A surface Ta atom (bonded to 10 Ta, and to 2 Cl and Si of the adsorbate; 0.2 Å above the adsorbate-free surface's top heavy atom; one of 3 alike) beside reacted Si2Cl6 (split into ClSi (on Ta), 5 × Cl (on Ta) and Si (on Ta)) on clean (110) surface of tantalum (surface concentration Γ = 0.81 nm⁻²) was studied in PBEsol ΔSCF on r2SCAN+rVV10 geometries (remark: its lab check passed, but had no case like this; other products may be lower), where its Ta 4f7/2 binding energy (referenced to the Fermi level, calibrated to one measured line) equals 22.37 eV and its Ta 4f7/2 core-level shift with respect to the substrate line equals 0.80 eV.